DFT results

Within r2SCAN, Mo80Zr20 amorphous alloy (remark: a learned potential made the glass) is found to have a mass density of 9.056 g/cm³, a mean number of nearest neighbours of 12.8, a mean bond distance of 2.955 Å and an E_form of 0.252 eV atom⁻¹.